Simulation summary

When an ordered Ga₀.₅Al₀.₅P(0 0 1) slab in P2₁/m, #11 (19.3-Å-thick slab) is calculated with LDA, the electron affinity (EA) is 4.20 eV. When FrPbCO3F in P-6m2 is calculated with MS-B86bl, the hole effective mass (harmonic mean over directions) is 0.924 m0. We ran MACE-MPA-0 (machine-learned potential) on a neutral In vacancy (site 1 of 3) in Sc2In3N5 in R3m (30-atom cell, from the pure elements) and found that its formation energy is 4.99 eV. We ran r2SCAN+rVV10 on Ru₄Ni in Immm, #71 and found that its ΔH_f is 0.12 eV atom⁻¹. We ran PET-OMat-S (machine-learned potential) on Zr₁₂PdIn₃ in P4/mmm, #123 and found that its elastic constant C44 is 31.49 GPa and its Poisson's ratio (Voigt–Reuss–Hill average) is 0.347. We ran PBEsol on PdAu₂Zn₂ in R-3m, #166 and found that its elastic constant C33 is 187.9 GPa, its elastic constant C44 is 48.66 GPa, its Poisson's ratio (Voigt–Reuss–Hill average) is 0.380, its polycrystalline longitudinal sound velocity is 3.868 km/s, its transverse elastic wave velocity in the polycrystal is 1.702 km/s and its Debye temperature from elastic constants is 231.4 K. When a two-dimensional (2D) nanosheet of La₂GeI₂ in P-3m1, #164 (2-layer) is calculated with r2SCAN+D3(BJ) (remark: doubtful), the hole effective mass (harmonic mean over directions) is 0.433 m0. When the (010) surface of BaVS3 in Cmc21 (22.8 Å film) is calculated with PBEsol, the net magnetic moment μ is 0.09 Bohr magnetons per atom. When a CsH(10-10) slab in P6₃/mmc, #194 (14.9-Å-thick slab) is calculated with r2SCAN, the surface energy σ is 0.19 J/m2. When the (001) surface of Ti2VC2 in C2/m (22.1 Å film) is calculated with HSE06, the DOS within ~0.2 eV of E_F is 0.399 states/eV per atom. When a HfZrAsP(11-20) slab in P-3m1, #164 (9.2-Å-thick slab) is calculated with r2SCAN+SOC, the DOS within ~0.2 eV of E_F is 0.417 states/eV per atom. We ran r2SCAN on V2WNi in P4/mmm and found that its V/N is 13.2 Å3/atom. We ran r2SCAN+D3(BJ) on a neutral Mo-on-Zr antisite (MoZr) in ZrNbMo in Imma, #74 (simulation box of 36 atoms) and found that its DOS within ~0.4 eV of E_F is 0.914 states/eV per atom. We ran HSE06 on ilmenite CdSnO₃ and found that its computed widest band gap in the vicinity of the Fermi level is 2.837 eV and its computed occupied-unoccupied gap is 2.837 eV. Experiment gives it a band gap of 3.07 eV (ilmenite). When a neutral Zr-on-Li antisite (ZrLi) (site 2 of 2) in Rb₂Li₂ZrTe₄ in C2, #5 (simulation box of 36 atoms) is calculated with HSE06, the mean outward relaxation of the nearest neighbours around the defect is 0.006 angstrom and the maximum host-atom displacement Δr_max is 0.168 angstrom. We ran PET-OMat-S (machine-learned potential) on Y2PtIn in P4/mmm and found that its B_0 is 79 GPa. When a LaYAsSb(11-20) slab in R3m, #160 (4.3-Å-thick slab) is calculated with HSE06, the ionization potential is 4.48 eV. When a neutral Sr monovacancy (VSr) (next to 12 Pt and 4 Sr) in Sr₃YPt₈ in Cm, #8 (simulation box of 36 atoms) is calculated with r2SCAN, the mean outward relaxation of the nearest neighbours around the defect is -0.043 angstrom and the maximum host-atom displacement Δr_max is 0.470 angstrom. When a neutral Cu-on-Hf antisite in Cu2HfSe3 in P21/m (24-atom cell, from the pure elements) is calculated with r2SCAN+D3(BJ), the formation energy is 4.49 eV. When an Au₃Cu(1 1 0) slab in Pmmm, #47 (8.1-Å-thick slab) is calculated with PBEsol, the DOS within ~0.2 eV of E_F is 0.359 states/eV per atom. We ran PET-MAD-S 1.6 (machine-learned potential) on La4SnSe3 in I4/mmm and found that its ΔH_f is -1.92 eV atom⁻¹. When the (100) surface of Zn2In3 in P4/mbm (3.6 Å film) is calculated with vdW-DF3-opt2, the computed bandgap is 0.00 eV. We ran PBEsol on a neutral Ti monovacancy (VTi) (site 1 of 2) in Ti₆CuAl in P-6m2, #187 (24-atom supercell, referenced to the pure elements) and found that its formation energy is 2.07 eV. When a Rh atom occupying a Co lattice site (RhCo) in a sheet of AuCoF₆ (1-in-4 replacement) is calculated with HSEsol, the computed widest band gap in the vicinity of the Fermi level is 1.779 eV, the computed occupied-unoccupied gap is 1.779 eV, the total magnetic moment per cell is 12 μB and the largest atomic spin magnetic moment is 3.124 μB. When an In atom occupying a Ge lattice site (InGe) in Zn₂GeSiN₄ in I-4, #82 (1-in-4 replacement) is calculated with PBEsol, the computed widest band gap in the vicinity of the Fermi level is 2.048 eV and the computed occupied-unoccupied gap is 0.000 eV. We ran HSE06+D3 on a two-dimensional (2D) nanosheet of TeSe₂ in C2/m, #12 (3-layer) and found that its computed bandgap is 1.48 eV. We ran PBEsol on a MgSc₂Ir(1 1 0) slab in P4/mmm, #123 (4.4-Å-thick slab) and found that its work function Φ is 3.46 eV. We ran r2SCAN on As substituting for Se (site 9 of 9) in Ta4MoSSe9 in Cm (1 in 27) (remark: doubtful: it includes the strain energy of another functional's geometry) and found that its substitutional energy is 1.50 eV. We ran HSE06 on a Ge atom occupying a Sb lattice site (GeSb) in Hf₂CSb in R-3m, #166 (1-in-7 replacement) and found that its substitutional energy is 0.00 eV. When a RuIn₃(1 0 0) slab in P4₂/mnm, #136 (7.0-Å-thick slab) is calculated with PBEsol, the work function Φ is 4.07 eV. When V3AlN in Cmcm is calculated with HISS, the V/N is 11.5 Å3/atom. When a corundum-type In₂S₃(11-20) slab (6.6-Å-thick slab) is calculated with optPBE-vdW, the surface energy σ is 0.54 J/m2.